Computed values

B3LYP-D4/C-PCM with 12 explicit outer waters predicts that the aqueous species Ag(C2O4)(H2O)2⁻ (roughly tetrahedral, singlet, ligand bound by 2 carboxyl O; ligand, in any protonation state: oxalate) has a mean bond length from Ag to the ligand's carboxyl O of 2.368 Å, a mean bond length from Ag to water of 2.405 Å, a number of hydrogen bonds donated to the outer waters of 4 and a number of hydrogen bonds accepted from the outer waters of 6.